Calculated properties

[DFT (r2SCAN)] nickel at the Σ9 (114)[1-10] symmetric tilt grain boundary in bcc molybdenum, replacing Mo at the most compressed boundary site, coverage of one solute atom per 0.84 nm² (remark: this method missed its lab check): segregation energy ΔE_seg from a bulk Mo substitutional site (negative if bound) = -1.51 eV